First-principles data

Calculations on Ag2TiSiO5 (P4/nmm) with r2SCAN yield a highest phonon frequency of 1009 cm-1, a highest longitudinal phonon frequency at gamma of 1009 cm-1, a mean phonon frequency of 366 cm-1, a Debye temperature of the mean phonon frequency of 703 K, a widest phonon gap of 189 cm-1 and a zero point energy of 68.1 meV/atom.
With r2SCAN, we obtain for L12 TaRh3 (Pm-3m) a highest phonon frequency of 268 cm-1, a mean phonon frequency of 166 cm-1, a Debye temperature of the mean phonon frequency of 318 K, a widest phonon gap of 0 cm-1, a zero point energy of 30.9 meV/atom and an isochoric specific heat at 298 K of 0.193 J/(g K).
Calculations on ErKTe2 (R-3m) with r2SCAN+rVV10 yield a highest phonon frequency of 174 cm-1, a highest longitudinal phonon frequency at gamma of 174 cm-1, a mean phonon frequency of 101 cm-1, a Debye temperature of the mean phonon frequency of 194 K, a widest phonon gap of 0 cm-1 and a zero point energy of 18.8 meV/atom.
With r2SCAN+U, we obtain for TiNbO4 (C2/m) a highest phonon frequency of 926 cm-1, a highest longitudinal phonon frequency at gamma of 926 cm-1, a mean phonon frequency of 372 cm-1, a Debye temperature of the mean phonon frequency of 713 K, a widest phonon gap of 0 cm-1 and a zero point energy of 69.2 meV/atom.
With r2SCAN+U, we obtain for CrF7Pb2 (P2_1/c) a highest phonon frequency of 582 cm-1, a highest longitudinal phonon frequency at gamma of 582 cm-1, a mean phonon frequency of 234 cm-1, a Debye temperature of the mean phonon frequency of 449 K, a widest phonon gap of 54 cm-1 and a zero point energy of 43.5 meV/atom.
With r2SCAN, we obtain for MnS3Zn2 (Cc) a highest phonon frequency of 339 cm-1, a highest longitudinal phonon frequency at gamma of 339 cm-1, a mean phonon frequency of 210 cm-1, a Debye temperature of the mean phonon frequency of 402 K, a widest phonon gap of 60 cm-1 and a zero point energy of 39.0 meV/atom.
Calculations on Ag2CdP2S6 (C2/c) with r2SCAN+rVV10 yield a highest phonon frequency of 580 cm-1, a highest longitudinal phonon frequency at gamma of 580 cm-1, a mean phonon frequency of 233 cm-1, a Debye temperature of the mean phonon frequency of 447 K, a widest phonon gap of 86 cm-1 and a zero point energy of 43.3 meV/atom.
Calculations on AuCuF6 (P2_1/c) with r2SCAN yield a highest phonon frequency of 587 cm-1, a highest longitudinal phonon frequency at gamma of 587 cm-1, a mean phonon frequency of 258 cm-1, a Debye temperature of the mean phonon frequency of 495 K, a widest phonon gap of 0 cm-1 and a zero point energy of 48.0 meV/atom.